Computed values

Q: What does r²SCAN+rVV10 give for triclinic Tl4HfS4 (P-1)?
A: The shortest Hf–S distance is 2.50 Å and the shortest Tl–S distance is 2.84 Å.

Task: estimate the r²SCAN+U result for orthorhombic Ni5ZrO4(BO3)2 (Pmc2_1).
Answer: shortest B–O distance 1.37 Å, shortest Ni–O distance 1.89 Å and shortest Zr–O distance 2.04 Å

Q: What does r²SCAN+U+rVV10 give for monoclinic CsTlMnBr4 (P2_1/m)?
A: The shortest Mn–Br distance is 2.48 Å, the shortest Tl–Br distance is 3.27 Å and the shortest Cs–Br distance is 3.51 Å.

Q: What does DFT-r2SCAN give for trigonal Sc3Au2In (P-3m1)?
A: The shortest Sc–Au distance is 2.81 Å and the shortest Sc–In distance is 3.01 Å.

Q: What does DFT-r2SCAN give for SrNiPtGa2 (P4/nmm)?
A: The shortest Ni–Ga distance is 2.41 Å, the shortest Pt–Ga distance is 2.56 Å and the shortest Sr–Ni distance is 3.23 Å.

Q: What does DFT-r2SCAN give for monoclinic HfZnGa (C2/m)?
A: The shortest Zn–Ga distance is 2.44 Å and the shortest Hf–Ga distance is 2.83 Å.

Task: estimate the DFT-r2SCAN result for AlPS4 (I-4).
Answer: shortest P–S distance 2.05 Å and shortest Al–S distance 2.27 Å

Q: What does DFT-r2SCAN give for monoclinic Ba2Sr8Ca (C2/m)?
A: The shortest Sr–Ca distance is 4.03 Å, the Sr–Sr nearest-neighbor distance is 4.14 Å and the shortest Ba–Sr distance is 4.24 Å.

Task: estimate the r²SCAN+rVV10 result for monoclinic CaNpCl6 (C2/m).
Answer: shortest Np–Cl distance 2.60 Å and shortest Ca–Cl distance 2.72 Å

Task: estimate the r²SCAN+rVV10 result for C26H46O4 (P-1).
Answer: shortest C–H distance 1.08 Å, shortest C–O distance 1.36 Å and C–C nearest-neighbor distance 1.39 Å

Task: estimate the DFT-r2SCAN result for Mg2ZnSnF8 (Cmmm).
Answer: shortest Mg–F distance 1.97 Å, shortest Zn–F distance 2.02 Å and shortest Sn–F distance 2.31 Å

Task: estimate the DFT-r2SCAN result for tetragonal TaMoPt2 (I4/mmm).
Answer: Pt–Pt nearest-neighbor distance 2.76 Å and shortest Ta–Mo distance 2.76 Å